First-principles data

Crystal & Space group & System & Method & Remark & Result & experiment \\
\hline
Mn₃Ga₂Al intermetallic & Cmmm & - & r2SCAN & - & highest magnetic moment on any atom 3.37 μB; saturation magnetization 0.00 T; unsigned degree of spin polarisation at EF 0.00 %; energy by which FM order is favored over the best competing order -60 meV per magnetic atom & - \\
CaF2 & Fm-3m & - & r²SCAN+rVV10 & - & shear modulus 45 GPa; tensile modulus 117 GPa & shear modulus 44.4 GPa (fluorite), Young's modulus 109.6 GPa (polycrystal, 298 K, Hill average computed from single-crystal elastic constants) \\
HgFe2O4 & Fd-3m & - & r²SCAN+U & without scattering by spins & r2SCAN+U phonon thermal conductivity in the a direction at 300 K from Boltzmann transport theory 3.87 W/m·K; lattice thermal conductivity along the b axis at 300 K (BTE, r2SCAN+U) 3.87 W/m·K; c-axis lattice thermal conductivity at 300 K from the Boltzmann transport equation with r2SCAN+U 3.87 W/m·K; largest eigenvalue of κ_lat (r2SCAN+U, phonon BTE, T = 300 K) 3.87 W/m·K; average lattice thermal conductivity of the isotopically pure crystal at 300 K (BTE, r2SCAN+U) 3.88 W/m·K & - \\
Ti₄C₃N & R3̄m & - & r2SCAN & - & pressure coefficient of the highest zone-center phonon frequency 3.06 cm⁻¹ per GPa; −∂ln ω/∂ln V of the highest-frequency phonon at Γ 1.12; pressure-induced shift rate of the highest-frequency Raman peak 3.12 cm⁻¹ per GPa; lowest mode Grüneisen parameter among Γ-point phonons above 50 cm⁻¹ 1.12; bulk modulus B under hydrostatic conditions 271 GPa; maximum phonon frequency ω_max at the Gamma point (no NAC) 738 cm-1 & - \\
titanium tin oxide TiSnO₄ & P4̄2₁m & - & r2SCAN & - & bulk modulus 219 GPa & - \\
erbium copper aluminum silicide Er₃CuAl₃Si₂ & P6̄2m & - & anisotropic Eliashberg theory in r²SCAN & - & Tc (anisotropic Eliashberg, r2SCAN, any SOC correction included) 0.4 K & - \\
HfAsTe & Immm & - & r²SCAN+rVV10 & - & E_f -0.9 eV/atom & - \\
aluminum orthotantalate (AlTaO₄) & C2/m & - & DD-RSH-CAM with spin-orbit coupling & - & theoretical energy by which the lowest direct gap exceeds the band gap with the DD-RSH-CAM functional 0.33 eV & - \\
scandium telluride Sc₃Te₄ & Cmmm & - & r2SCAN & - & total magnetic moment per atom 0.0 μB per atom & - \\
palladium iridium oxide PdIrO₄ & P2/m & (101̄) surface & r2SCAN & - & surface energy 1.0 J/m² & - \\
Cd₂GeSiP₄ & I4̄ & temperature: 900, bands: hse06, carriers: holes, doping: 19 & strained cells' stresses (r²SCAN) & - & longitudinal modulus CL as entered in AMSET 132 GPa & - \\
Heusler Ni₂MnIn(331) surface & - & - & r2SCAN & - & surface energy 1.6 J/m² & - \\
CuAlSeS & I2₁2₁2₁ & - & B3LYP & - & εs 8 & - \\
yttrium beryllium oxide Y₂BeO₄ & Pnma & - & Boltzmann equation in r²SCAN & - & Wigner coherence term as a fraction of the total lattice thermal conductivity at 300 K (r2SCAN, Boltzmann transport) 12.06 %; κL,max/κL,min (r2SCAN, 300 K) 1.72; κ_lat along the lowest-conductivity axis (T = 300 K, r²SCAN) 3.36 W/m·K; mean phonon Γ/ω (r2SCAN, 300 K) 4.0 %; mean κ_lat at T = 300 K obtained by solving the phonon Boltzmann equation with r2SCAN force constants 4.33 W/m·K & - \\
TiNi6Cu & P4/mmm & - & r2SCAN & - & total magnetic moment per atom 0.2 μB per atom & - \\
γ-Sr₂GeSe₄ & - & temperature: 300 & PBEsol & - & κL along the c axis at 300 K from the phonon BTE with PBEsol 0.59 W/m·K & - \\